DFT results

Within PBE0-D3(BJ)//ωB97X-D3(BJ), the gas-phase silylation Ir(EtCp)(cod) + SiH4 → Ir(SiH3)(cod) + EtCpH (EtCpH: 1-ethylcyclopentadiene, cod: 1,5-cyclooctadiene) (remark: not checked against measurements) is found to have an enthalpy of the singlet transition state for step 1 of 2 relative to the separated reactants at 298 K of 95.1 kJ mol⁻¹. Within r²SCAN molecular dynamics, one impact of a neutral 5 eV H atom on Si(100)-(2×1), with one F on each dimer atom (incident along the normal, on a line that passes 1.31 Å from Si 2.5 Å below the top and 0.63 Å from Si 3.9 Å below the top, slab at 0 K) (remark: one trajectory, not a mean) is found to have a maximum depth d_max of H below the topmost host atom (negative above it) of 2.87 Å, a projectile–F distance of closest approach of 1.93 Å, a projectile–Si distance of closest approach of 1.02 Å, a maximum recoil energy Er,max of Si slab atoms of 0.73 eV and a maximum recoil energy Er,max of F slab atoms of 0.01 eV. Within HSE06 (relaxed in HSE06), interstitial O in amorphous InGaZnO4 (at a site where it rests at charge 0 as a peroxide ion, with O bonded to Ga at 1.86 Å, Ga at 2.25 Å, and O bonded to Zn at 1.92 Å) (remark: a learned potential made the glass; not checked against measurements, and a related check on crystals missed; the RPA puts such levels lower in energy; one site in one model; includes a lasting rearrangement of the glass) is found to have a (0/−2) transition level below the conduction band of 1.31 eV. Within r²SCAN on r²SCAN+rVV10 geometries, a C atom (in CH3; bonded to 3 H, and to O of the surface) of reacted AlHMe2 (split into CH3Al (on Ir and O), H (on Ir) and CH3 (on O)) on Ir(111)-(2×2) with 0.25 ML of O in fcc sites (coverage 0.98 per nm²) (remark: other products may be lower) is found to have a ground-state partial charge on C from Bader analysis of 0.45 e, a Bader charge on C in the core-hole state, including the charge of the hole of -0.61 e and an adsorbate's uptake of Bader electrons in response to core ionisation (overstates the charge transfer) of 0.79. chlorine transfer from adsorbed SiBrCl2 to the Si-terminated (10-11) surface of hexagonal MoSi2 to form adsorbed SiBrCl was studied in RPBE//rev-vdW-DF2 (remark: not checked against measurements), where its ΔE of reaction with adsorbates at infinite separation equals -0.56 eV. Within RPBE//r²SCAN+rVV10, the reaction Sc(NMe2)* + F* + HNMe2(g) → Sc(NMe2)2* + HF(g) at a top Sc atom (originally bonded to 5 F) on fivefold-coordinated site on ScF3(100) (1.62 nm² cell) (remark: not checked against measurements; a state may be metastable) is found to have a reaction energy of the ligand's uptake of 2.38 eV. An O atom (neighbours Ga at 1.84 Å (which has 4 O), Zn at 1.86 Å (3 O), In at 2.14 Å (5 O); 2.74 Å from the defect) at an O vacancy (charge +1; the missing O was bonded to 1 In and 3 Zn; nearest metals Zn at 1.7 Å, Zn at 1.7 Å, Zn at 1.9 Å, In at 2.4 Å and Ga at 3.6 Å) in amorphous mixed oxide of indium, gallium and zinc in the atomic proportions 1:1:4 was studied in LAK on r²SCAN geometries (remark: a learned potential made the glass; this form is never the stable one in HSE06), where its site-projected s spin magnetisation (PAW sphere) equals 0.004 electrons and its atomic p spin population (PAW sphere) equals 0.050 electrons. Within rev-vdW-DF2, benzaldehyde adsorbed on bare TiN(100) (coverage 0.86 per nm², intact) is found to have a d_min(O_ads-Ti_surf) of 1.97 Å. An Au interstitial defect in cubic aluminium arsenide was studied in hybrid DFT (HSE06), where its minimum Au–Al interatomic distance in charge state +1 equals 2.50 Å, its minimum Au–Al interatomic distance in charge state 0 equals 2.48 Å and its minimum Au–Al interatomic distance in charge state -1 equals 2.48 Å. A pair made of a C-for-O substitution and a C-for-Si substitution in alpha-quartz silicon dioxide (charge 0, C1 symmetry, atom: the defect's C nearest to C, with 1 C, 1 O and 1 Si as neighbours) was studied in DFT (r2SCAN), where its largest principal self-force constant with all other atoms frozen equals 62.7 eV/Å², its intermediate principal value of the onsite force-constant tensor Φii (all other atoms clamped) equals 41.2 eV/Å² and its on-site force constant along the softest direction (all other atoms fixed) equals 9.02 eV/Å². a two-atom system of uncharged Cs and Hg in free space (lowest electronic state found, relative to the separate atoms) was studied in scalar-relativistic ωB97M-V (remark: not checked against measurements), where its E_int at R = 0.9 Å equals 588.1 eV, its E_int at R = 1 Å equals 373.3 eV, its E_int at R = 1.1 Å equals 239.9 eV, its E_int at R = 1.2 Å equals 156.9 eV, its E_int at R = 1.3 Å equals 104.6 eV and its E_int at R = 1.4 Å equals 70.98 eV. Within r²SCAN+rVV10//rev-vdW-DF2, SiF3CH3* → CH3* + SiF3* on Mo(110) (remark: not checked against measurements) is found to have a ΔE of reaction with adsorbates at infinite separation of -1.20 eV. Within BEEF-vdW on rev-vdW-DF2 geometries, an ordered monolayer of the thiol C12H10S (R-SH → RS* + H*, R = biphenyl-4-yl, H* on a surface anion) on bare monoclinic HfO2(-111) (remark: this kind of calculation missed its lab check; at one density or more, protons moved, so the layer isn't quite the equation's product) is found to have a more stable of the coverages 2.29 and 4.58 by energy per molecule of 2.29 molecules/nm². Within CCSD(T)//PBE0-D3(BJ), the gas-phase reaction Al(MeCp)(CH3)2 → AlH(CH3)2 + cyclo[C(CH2)CHCHCHCH] (remark: the same calculation in ωB97M-V missed its lab check) is found to have a ΔHr(T = 298 K) of 182.8 kJ mol⁻¹. the aqueous equilibrium [Zn(H2O)6]²⁺ + C6H4NO2⁻ ⇌ [Zn(C6H4NO2)(H2O)4]⁺ + 2 H2O (ligand, in any protonation state: picolinate) was studied in PBE0-D3(BJ)/SMD//B3LYP-D4 with 12 explicit outer waters (remark: the same calculation in ωB97M-V/SMD missed its lab check; the method's mean absolute error on like measurements is 2.2 log units), where its lg K for complex formation at 25 °C equals 8.5. Within hybrid DFT (HSE06), N on O's site in amorphous In-Ga-Zn oxide (In:Ga:Zn = 2:1:3) (mean over sites, Fermi level at the conduction band minimum, against ½N2 and ½O2) (remark: a learned potential made the glass; not checked against measurements, and a related check on crystals missed) is found to have a formation energy in charge state +1 of 5.26 eV and a formation energy in charge state -1 of 4.07 eV.